Computed values

| crystal | space group | case | functional | electron affinity [eV] |
|---|---|---|---|---|
| BaZn2Sb2 | P-3m1 | (11-20) surface, 6.8 Å film | r2SCAN+D3(BJ)-ATM | 2.8 |